Calculated properties

| Formula | Space group | System | Functional | Result |
|---|---|---|---|---|
| intermetallic PtAg₂Cu₃ | P6̄m2 | - | PBEsol+SOC | density of states within about 0.2 eV of the Fermi energy 0.346 states/eV per atom |
| Li3Tl | Fm-3m | -0.5% biaxial strain in the (111) plane | HISS | density of states within about 0.2 eV of the Fermi energy 0.333 states/eV per atom; average Fermi velocity 9.972 10⁵ m/s; E_strain 0.193 meV/atom; ⟨σ_∥⟩ (tension positive) -0.323 GPa |